tungsten dioxydichloride (Pmc21, #26), (100)-plane biaxial strain: -1% | rVV10 | frequency of the lowest Γ-point optical mode (negative values denote imaginary frequencies): 37.77 cm⁻¹